beta-Si3N4 (P63/m), B on Si's site next to a vacancy of N, on the N site with 3 Si neighbours at a mean 1.73 Å, net spin 0 μB at charge 0 and 1 μB at charge -1 | HSE (remark: one charge is never the lowest (negative U)) | mass-weighted displacement ΔQ between charge states 0 and -1: 1.75 amu^½ Å | largest atomic displacement between the 0 and -1 charge states: 0.22 Å
quartz (silicon(IV) oxide) (No. 154), boron–phosphorus complex (B_Si–P_Si), net spin 0 μB at charge 0 and 1 μB at charge -1, in a metastable form at charge 0 | HISS (remark: one charge is never the lowest (negative U)) | mass-weighted displacement ΔQ between charge states 0 and -1: 4.60 amu^½ Å | largest atomic displacement between the 0 and -1 charge states: 0.57 Å
h-BN (P63/mmc), Be on B's site, net spin 1 μB at charge 0 and 0 μB at charge -1 | DD-r2SCAN | mass-weighted displacement ΔQ between charge states 0 and -1: 0.43 amu^½ Å | largest atomic displacement between the 0 and -1 charge states: 0.06 Å
rutile titanium(IV) oxide (No. 136), titanium-site mercury (Hg_Ti), net spin 1 μB at charge -1 and 0 μB at charge -2 | HISS (remark: one charge is never the lowest (negative U); depends on the cell's size) | mass-weighted displacement ΔQ between charge states -1 and -2: 1.86 amu^½ Å | largest atomic displacement between the -1 and -2 charge states: 0.17 Å
disilicon dinitride oxide (Si2N2O) (No. 36), silicon-site manganese (Mn_Si), net spin 3 μB at charge 0 and 4 μB at charge -1 | HISS | mass-weighted displacement ΔQ between charge states 0 and -1: 1.49 amu^½ Å | largest atomic displacement between the 0 and -1 charge states: 0.14 Å
zinc-blende gallium monoarsenide, silicon–vacancy complex (Si_As–V_As), net spin 1 μB at charge +1 and 0 μB at charge 0 | HISS (remark: one charge is never the lowest (negative U)) | mass-weighted displacement ΔQ between charge states +1 and 0: 9.16 amu^½ Å | largest atomic displacement between the +1 and 0 charge states: 0.82 Å
hafnium zirconate (HfZrO4) (No. 7), hafnium-site germanium (Ge_Hf), net spin 0 μB at charge 0 and 1 μB at charge -1 | DD-r2SCAN (remark: one charge is never the lowest (negative U)) | mass-weighted displacement ΔQ between charge states 0 and -1: 4.89 amu^½ Å | largest atomic displacement between the 0 and -1 charge states: 0.66 Å
3C-SiC (F-43m), Ag on Si's site, net spin 3 μB at charge 0 and 2 μB at charge -1 | r²SCAN (remark: the spin is unsure) | mass-weighted displacement ΔQ between charge states 0 and -1: 0.68 amu^½ Å | largest atomic displacement between the 0 and -1 charge states: 0.04 Å
cubic diamond (carbon), substitutional gold dopant (Au_C), net spin 2 μB at charge -1 and 1 μB at charge -2 | HISS | mass-weighted displacement ΔQ between charge states -1 and -2: 1.27 amu^½ Å | largest atomic displacement between the -1 and -2 charge states: 0.08 Å
O vacancy in the interface region of SiO2 on relaxed Si0.25Ge0.75(001), 1.6 Å into the amorphous SiO2 from interface 2, at a site bonded to 2 Si | HSE (remark: one site in one model; one charge is only metastable; this method missed its lab check; includes rebonding) | mass-weighted displacement ΔQ between charge states +1 and 0: 17.5 amu^½ Å
wurtzite GaN (P63mc), Be on Ga's site next to a vacancy of Ga, net spin 2 μB at charge +2 and 1 μB at charge +1 | r²SCAN (remark: the same atoms are lower as another defect) | mass-weighted displacement ΔQ between charge states +2 and +1: 1.91 amu^½ Å | largest atomic displacement between the +2 and +1 charge states: 0.20 Å
InGaZnO4 (P2/m), Sn on In's site next to interstitial O, with its cations ordered, on the In site with 6 O neighbours at a mean 2.19 Å, net spin 1 μB at charge 0 and 0 μB at charge -1 | HISS (remark: one charge is never the lowest (negative U); it has rearranged away from the named sites; the pair isn't bound at some charges) | mass-weighted displacement ΔQ between charge states 0 and -1: 8.46 amu^½ Å | largest atomic displacement between the 0 and -1 charge states: 1.27 Å
diamond cubic elemental silicon, germanium–tellurium complex (Ge_Si–Te_Si), net spin 0 μB at charge +2 and 1 μB at charge +1 | HSE | mass-weighted displacement ΔQ between charge states +2 and +1: 0.45 amu^½ Å | largest atomic displacement between the +2 and +1 charge states: 0.03 Å
As vacancy in the interfacial region between HfO2 and the Ga-terminated GaAs(001) substrate, 7.6 Å into the GaAs from interface 1, the upper cation-terminated (001) face of GaAs against HfO2, at a site bonded to 4 Ga | HSE (remark: one site in one model; the defect moves or rebonds away from this site; this method missed its lab check; includes rebonding) | mass-weighted displacement ΔQ between charge states -1 and -3: 22.8 amu^½ Å
substitutional indium (In_Hf) near the interface in an amorphous HfO2-on-InGaZn4O7 stack, both layers amorphous, 6.0 Å into the amorphous HfO2 from interface 2, at a site bonded to 6 O | HSE (remark: one site in one model; a metastable level; involves a charge at which the stack's own anions bond to each other; this method missed its lab check; includes rebonding) | mass-weighted displacement ΔQ between charge states +1 and 0: 6.6 amu^½ Å
monoclinic gallium sesquioxide, oxygen-site sulfur (S_O), on the O site with 3 Ga neighbours at a mean 1.91 Å, net spin 1 μB at charge +3 and 0 μB at charge +2 | HISS (remark: one charge is never the lowest (negative U)) | mass-weighted displacement ΔQ between charge states +3 and +2: 3.07 amu^½ Å | largest atomic displacement between the +3 and +2 charge states: 0.18 Å
O vacancy near the interface of nitrided SiO2 on 4H-SiC(11-20), 2.0 Å into the amorphous SiO2 from interface 1, at a site bonded to 2 Si | HSE (remark: one site in one model; one charge is only metastable; this method missed its lab check; includes rebonding) | mass-weighted displacement ΔQ between charge states +2 and 0: 13.7 amu^½ Å
alpha-quartz germanium(IV) oxide, oxygen-site sulfur (S_O), net spin 0 μB at charge +2 and 1 μB at charge +1, in a metastable form at charge +1 | HISS (remark: it has rearranged away from the named sites; the same atoms are lower as another defect) | mass-weighted displacement ΔQ between charge states +2 and +1: 8.43 amu^½ Å | largest atomic displacement between the +2 and +1 charge states: 0.48 Å
α-aluminum(III) oxide (No. 167), oxygen-site nitrogen (N_O), net spin 1 μB at charge +4 and 0 μB at charge +3 | HSE (remark: it has rearranged away from the named sites; the same atoms are lower as another defect; an unsure charge correction) | mass-weighted displacement ΔQ between charge states +4 and +3: 1.86 amu^½ Å | largest atomic displacement between the +4 and +3 charge states: 0.22 Å
baddeleyite-type hafnium(IV) oxide, tungsten–vacancy complex (W_Hf–V_O), on the O site with 3 Hf neighbours at a mean 2.08 Å, net spin 1 μB at charge +3 and 2 μB at charge +2 | HSE (remark: the spin is unsure; the pair isn't bound at some charges) | mass-weighted displacement ΔQ between charge states +3 and +2: 2.18 amu^½ Å | largest atomic displacement between the +3 and +2 charge states: 0.14 Å
S vacancy near the interface of an amorphous HfO2 layer on a WS2 monolayer, 1.5 Å into the monolayer WS2 from interface 1, at a site bonded to 3 W | HSE06+D3(BJ) (remark: one site in one model; one charge is only metastable; this method missed its lab check) | mass-weighted displacement ΔQ between charge states -1 and -2: 2.9 amu^½ Å
interstitial O near the interfaces of the HfO2/SiO2 stack on Si(110), 0.0 Å into the amorphous SiO2 from interface 1, the upper (110) face of Si against SiO2, bonded to 2 Si at charge +2, bonded to 2 Si at charge 0 | HSE (remark: one site in one model; one charge is only metastable; its rebonding leaves an atom further out short of a bond; a charge may be bound only by the small cell; this method missed its lab check; includes rebonding) | mass-weighted displacement ΔQ between charge states +2 and 0: 17.4 amu^½ Å
baddeleyite (zirconium(IV) oxide), oxygen-site nitrogen (N_O), on the O site with 3 Zr neighbours at a mean 2.09 Å, net spin 1 μB at charge +2 and 0 μB at charge +1, in a metastable form at charge +2 | HSE (remark: one charge is never the lowest (negative U)) | mass-weighted displacement ΔQ between charge states +2 and +1: 2.13 amu^½ Å | largest atomic displacement between the +2 and +1 charge states: 0.16 Å
As vacancy near the interface of Al2O3 on As-terminated In0.5Ga0.5As(001), 6.8 Å into the In0.5Ga0.5As from interface 1, the upper As-terminated (001) face of In0.5Ga0.5As against Al2O3, at a site bonded to 2 Ga + 2 In | HSE (remark: one site in one model; one charge is only metastable; this method missed its lab check; includes rebonding) | mass-weighted displacement ΔQ between charge states +1 and -1: 11.9 amu^½ Å